Computed values

With LAK on r2SCAN geometries, we obtain for a Zn atom (bonded to 4 O; 3.07 Å from the defect) at interstitial H (charge -1; as a hydroxyl; nearest metals Zn at 2.7 Å, In at 2.7 Å, Zn at 2.8 Å, Zn at 3.1 Å and Zn at 3.1 Å) in a-In-Zn-O (cation ratio In:Zn = 1:2) (remark: such values missed their lab check; a learned potential made the glass; it may ionize in a larger cell; metals trap two of the electrons, and in HSE06 such forms are almost never as stable as charge +1; includes a lasting rearrangement of the glass) a quadrupole coupling C_Q of ⁶⁷Zn of -27.8 MHz. With HISS, we obtain for a SH-treated Ga dangling bond (N3 back-bonded) near the Si3N4/GaN interface on the polar faces (0.6 Å deep in GaN, interface 1, Ga-face (0001) GaN/Si3N4) (remark: one site in one model; the site was built around H, so may be tight; a lower structure may be missing; not checked against measurements) a passivation reaction energy (negative if exothermic) exchanging atoms with orthorhombic S8 and H2 molecules (Fermi level at mid-gap of GaN) of 0.67 eV and a passivation reaction energy (negative if exothermic) from H2S, releasing 1/2 H2 (Fermi level at mid-gap of GaN) of 1.17 eV. With HSE06 ΔSCF on r2SCAN+rVV10 geometries, we obtain for a surface Zn atom (bonded to 3 O, and to O of the adsorbate; 1.3 Å below the adsorbate-free surface's top heavy atom) beside the adsorbed product of the step O-ZnEt* + OH → O-Zn(OH)* + Et (earlier: ZnEt2 binds at O-H and loses Et as C2H6) on (0001) face of wurtzite-structure ZnO after hydroxylation, carrying 5.6 OH bridges per nm² (adsorbate coverage of 0.92 per nm²) (remark: its lab check passed, but had no case like this; the slab has an unscreened polarization field; the slab's own field lowers the top's lines by roughly 0.2 eV against the substrate's; its calibration, in a metal, may not carry over; the product may have lower forms) a core-level Zn 2p3/2 binding energy (from the vacuum level of the adsorbate-free surface, calibrated to one measured line) of 1024.52 eV. Calculations on the third transition state in the aqueous cleavage of the Ge-Ge bond of Ge(OH)3-GeH3 (a cluster model of germanium) by HF with H3O⁺ (3 further explicit waters, etchant at 1 mol/L, its parts already together, associative path; at this point: H transfer) with ωB97M-V/SMD//B3LYP-D4 yield an intrinsic atomic orbital charge on the central Ge of 1.88 e and an intrinsic atomic orbital charge on the leaving Ge of -0.18 e. Calculations on H incorporated interstitially just under the mixed Al–Ru termination of RuAl(110) (8 H* per cell, areal density 10.5 nm⁻², weakest-binding one moved to its minimum-energy site in the first 2.15 Å under the surface, other H* staying adsorbed) with rev-vdW-DF2 yield a largest displacement of a host atom (in the cell, from all its H atoms together) of 0.18 Å and a strain energy of the host lattice (in the cell, from all its H atoms together) of 0.46 eV. Calculations on a substitutional Ca impurity at the Al site adjacent to a substitutional Zr impurity at the Al site (Ca_Al–Zr_Al) in α-aluminum oxide (space group #167) (charge +2, spin 1, about C1 symmetry, nucleus: Ca with 6 O at 2.06 to 2.37 Å, part of the defect, 4.08 Å from the atom with the most spin) with HSE06 (remark: the isotropic part lacks core polarization) yield a principal ⁴³Ca hyperfine value (smallest in size) of -9.64 MHz, a principal ⁴³Ca hyperfine value (middle in size) of -12.5 MHz and a principal ⁴³Ca hyperfine value (largest in size) of -16.4 MHz. Calculations on a Ga atom (bonded to 4 O; 3.65 Å from the defect) at interstitial H (charge -1; as H on metal; nearest metals Ga at 1.5 Å, Zn at 2.4 Å, Ga at 2.5 Å, Ga at 2.9 Å and Ga at 3.3 Å) in amorphous Ga-Zn oxide (Ga:Zn = 2:1) with r2SCAN (remark: such values missed their lab check; a learned potential made the glass; usually not the lowest form at this charge) yield a quadrupole coupling C_Q of ⁷¹Ga of 13.9 MHz and a field-gradient asymmetry η of 0.72. Calculations on a single Pb adatom on Si(111), with one F on each top Si atom with PBEsol (remark: the same calculation in r2SCAN+rVV10 missed its lab check on metal adatoms; the adatom is metastable, as it's lower once it enters or rearranges the surface; an idealized termination) yield an adsorption energy from the free atom (negative if bound) of -1.342 eV.